compound	case	theory	remark	association energy (isolated defects minus complex) for F_O⁺ + S_O⁶⁺ -> (F_O–S_O)⁷⁺ [eV]
m-hafnium oxide	S–F complex (S_O–F_O)	PBE0	F_O–S_O(+7) is lower with its parts further apart; F_O–S_O(+7) may not be converged; the host may rearrange around S_O(+6); S_O(+6) may not be converged; a level of F_O–S_O may be missing	-1.07